potassium zirconium telluride K4ZrTe4 [P4_2/nmc] by r²SCAN+rVV10 → energy of formation -1.22 eV/atom
InSb3Se6 [P2_1/m] by DFT-HSE06 → calculated band gap 0.64 eV
A15 Ta3Sn (100) by DFT-r2SCAN → work function 4.03 eV
Ti3SbN (100) [Pm-3m] by DFT-r2SCAN → surface energy 1.22 J/m2
Sc-Cu-Ga compound Sc3Cu2Ga [P-3m1], (01-11) surface plane by DFT-r2SCAN → work function 3.11 eV
strontium zinc phosphide Sr3Zn2P4 [C2/m] by LAK → density 4.06 g/cm³, energy above competing phases 22 meV/atom
Fe-Ga compound Fe6Ga [C2/m] by DFT-r2SCAN → largest atomic moment 2.71 μB, magnetisation 2.13 T, size of the spin polarisation at Fermi level 32 %, lead of parallel spins over the best other order 108 meV per magnetic atom
Zn4Si2O7(OH)2 [Cm] by DFT-r2SCAN → bulk modulus 70 GPa
Ba2NbO4 [I4/mmm] by DFT-r2SCAN → bulk modulus 122 GPa
AlTi2V2N3 [P63/mmc] by DFT-r2SCAN → volume 10.8 Å³/atom
cristobalite-type boron arsenate by G0W0 from r²SCAN (with r²SCAN's spin-orbit coupling added) → calculated least direct gap by G0W0 with spin-orbit coupling 8.71 eV, calculated excess of the least direct gap over the band gap by G0W0 with spin-orbit coupling 0.44 eV
strontium iron aluminum oxide Sr2FeAlO6 [Fm-3m] by r²SCANh → volume 10.6 Å³/atom